At the PBEsol on HSE06 geometries level, the O–vacancy complex (O_As–V_Ga) in gallium arsenide (charge 0, spin 1, about Cs symmetry, nucleus: As with 4 Ga at 2.45 to 2.49 Å, 6.77 Å from the atom with the most spin, mean of 2 alike) shows a ⁷⁵As NQCC of 12.5 MHz and a Voronoi spin population of the atom of 0.022 electrons.